DFT results

According to optB88-vdW on rev-vdW-DF2 geometries, an ordered monolayer of the carboxylic acid C7HF5O2 (R-COOH → RCOO* + ½ H2, R = pentafluorophenyl) on pristine Cu(100) (remark: not checked against measurements; a small difference, which magnifies errors) has a reaction energy per added molecule (on going from 2.63 to 3.16 per nm², negative if favourable) of -1.9 eV and a reaction energy per added molecule (on going from 3.16 to 3.94 per nm², negative if favourable) of -1.8 eV.
According to optB88-vdW on rev-vdW-DF2 geometries, an ordered monolayer of the thiol C11H24OS (R-SH → RS* + H*, R = 11-hydroxyundecyl, H* on a surface anion) on clean rutile SnO₂ (110) surface (remark: not checked against measurements; sensitive to the slab's thickness; a small difference, which magnifies errors) has a reaction energy per added molecule (on going from 2.33 to 3.11 per nm², negative if favourable) of -3.1 eV and a reaction energy per added molecule (on going from 3.11 to 4.66 per nm², negative if favourable) of -1.4 eV.
According to optB88-vdW on rev-vdW-DF2 geometries, an ordered monolayer of the thiol C7H8S (R-SH → RS* + ½ H2, R = benzyl) on pristine Pt(111) (remark: not checked against measurements; a small difference, which magnifies errors) has a reaction energy per added molecule (on going from 3.75 to 4.28 per nm², negative if favourable) of -1.5 eV and a reaction energy per added molecule (on going from 4.28 to 5.00 per nm², negative if favourable) of -1.7 eV.
According to optB88-vdW on rev-vdW-DF2 geometries, an ordered monolayer of the amine C18H39N (R-NH2 → RNH2*, R = octadecyl) on pristine Ni(111) (remark: not checked against measurements; a small difference, which magnifies errors) has a reaction energy per added molecule (on going from 3.85 to 4.81 per nm², negative if favourable) of -3.0 eV and a reaction energy per added molecule (on going from 4.81 to 5.50 per nm², negative if favourable) of -2.6 eV.
At the rev-vdW-DF2 level, an ordered monolayer of the thiol C6HF5S (R-SH → RS* + H*, R = pentafluorophenyl, H* on a surface anion) on bare m-HfO₂(-111) surface (remark: not checked against measurements; a small difference, which magnifies errors; at one density or more, protons moved, so the layer isn't quite the equation's product) shows a reaction energy per added molecule (on going from 2.29 to 3.44 per nm², negative if favourable) of -0.8 eV.
According to rev-vdW-DF2, an ordered monolayer of the phosphonic acid C11H25O4P (R-PO(OH)2 → RPO3H* + ½ H2, R = 11-hydroxyundecyl) on pristine Au(111) (remark: not checked against measurements; without the herringbone reconstruction; a small difference, which magnifies errors) has a reaction energy per added molecule (on going from 3.43 to 3.92 per nm², negative if favourable) of -1.3 eV and a reaction energy per added molecule (on going from 3.92 to 4.58 per nm², negative if favourable) of -1.9 eV.
At the rev-vdW-DF2 level, an ordered monolayer of the carboxylic acid C8H8O2 (R-COOH → RCOO* + ½ H2, R = benzyl) on bare Rh(111) (remark: not checked against measurements; a small difference, which magnifies errors) shows a reaction energy per added molecule (on going from 3.22 to 4.02 per nm², negative if favourable) of -1.4 eV and a reaction energy per added molecule (on going from 4.02 to 4.60 per nm², negative if favourable) of 0.3 eV.
At the rev-vdW-DF2 level, an ordered monolayer of the amine C10H6F17N (R-NH2 → RNH2*, R = 1H,1H,2H,2H-perfluorodecyl) on uncovered (10-10) surface of hexagonal wurtzite-type ZnO (remark: not checked against measurements; a small difference, which magnifies errors) shows a reaction energy per added molecule (on going from 1.99 to 2.39 per nm², negative if favourable) of -2.1 eV and a reaction energy per added molecule (on going from 2.39 to 2.98 per nm², negative if favourable) of -2.0 eV.